r2SCAN+U gives KV3O7 (space group C2/m, monoclinic) a formation energy of a surface O vacancy of 2.52 eV.

r2SCAN+U predicts that MgMnGeO4 (space group Pnma) has a formation energy of a surface O vacancy of 3.80 eV.

r2SCAN meta-GGA gives MgSb2O4 (space group P42/mbc) a formation energy of a surface O vacancy of 3.46 eV.

r2SCAN+U predicts that Fe4Ti2O9 (space group P1, triclinic) (element: O, face: (0 1 2)) has a formation energy of a surface O vacancy of 2.51 eV.

r2SCAN meta-GGA gives La4Zn3O9 (space group Pnma) a formation energy of a surface O vacancy of 5.01 eV.

r2SCAN meta-GGA gives ordered Hf0.875Ti0.125O2 (space group P-1, triclinic) a formation energy of a surface O vacancy of 4.50 eV.

r2SCAN+U predicts that MgMo2O5 (space group Cmcm) has a formation energy of a surface O vacancy of 4.02 eV.

r2SCAN meta-GGA predicts that monoclinic lithium manganese(III) oxide has a formation energy of a surface O vacancy of 4.20 eV.

r2SCAN meta-GGA predicts that scheelite-type YVO4 (space group I41/a) (element: O, face: (1 1 2)) has a formation energy of a surface O vacancy of 3.86 eV.

r2SCAN+U with 4 eV on Fe predicts that MnFe3O5 (space group Cmcm, orthorhombic) (element: O, u: Fe 4) has a formation energy of a surface O vacancy of 2.18 eV.

r2SCAN meta-GGA gives C5A3 (pentacalcium trialuminate) a formation energy of a surface O vacancy of 5.58 eV.

r2SCAN+U gives Y3VO6 (space group R-3) (element: O, face: (0 0 1)) a formation energy of a surface O vacancy of 5.24 eV.

r2SCAN meta-GGA predicts that takedaite (calcium orthoborate) has a formation energy of a surface O vacancy of 6.43 eV.

r2SCAN+U predicts that NbVO4 (space group P21/c, monoclinic) has a formation energy of a surface O vacancy of 4.31 eV.

r2SCAN+U predicts that BaCoTeO6 (space group P312, trigonal) has a formation energy of a surface O vacancy of 0.08 eV.

r2SCAN meta-GGA predicts that Pb2Ti3O8 (space group C2/m, monoclinic) has a formation energy of a surface O vacancy of 4.88 eV.